Calculated properties

crystal, symmetry, case, functional, remark, log10 of the equilibrium concentration of dissolved S in atoms per host atom at 100 °C, log10 of the equilibrium concentration of dissolved S in atoms per host atom at 400 °C, log10 of the equilibrium concentration of dissolved S in atoms per host atom at 800 °C
Mo2C, No. 60, "S_i center, S on the C site with the host atom pushed off it, p(S2) = 1 bar, assuming no compound formation", r²SCAN+rVV10 on rescaled r²SCAN geometries, "not checked against measurements; the lowest interstitial has a host atom off its site, which may take a high barrier to reach; in the undisturbed crystal it would dissolve less, bind to vacancies more strongly and perhaps move faster", -35.6, -22.0, -15.6
Ta2N, No. 162, "S_i center, S on the N site with the host atom pushed off it, p(S2) = 1 bar, assuming no compound formation", r²SCAN+rVV10 on rescaled r²SCAN geometries, "not checked against measurements; the lowest interstitial has a host atom off its site, which may take a high barrier to reach; in the undisturbed crystal it would dissolve less, bind to vacancies more strongly and perhaps move faster", -32.8, -20.6, -14.9
TaN, No. 189, "S_i center, S on the N site with the host atom pushed off it, p(S2) = 1 bar, assuming no compound formation", PBEsol on rescaled r²SCAN geometries, "not checked against measurements; the small cell strains the interstitial, raising its energy", -53.2, -31.7, -21.7